Simulation summary

B adatom on bare TiN(111), Ti-terminated was studied in rev-vdW-DF2, where its shortest interatomic distance to Ti at the equilibrium adsorption site (lowest in energy) equals 2.14 Å, its z_ad − z_top(clean) at the lowest-energy site equals 1.36 Å, its Bader partial charge at the energetically preferred site equals -1.21 e and its absolute Hirshfeld spin moment of the adatom at its most stable site equals 0.04 μB.

Within GGA-PBEsol, a single Bi adatom on Ti(0001) (remark: the saddle is unconfirmed; the program warned about an electronic state) is found to have a minimum adatom–Ti distance at the TS of the lowest-barrier hop of 2.74 Å, an adatom height at the transition state of the easiest hop, relative to the clean surface's outermost atom of 2.23 Å and an absolute Hirshfeld spin moment of the adatom at the saddle point of the easiest hop of 0.00 μB.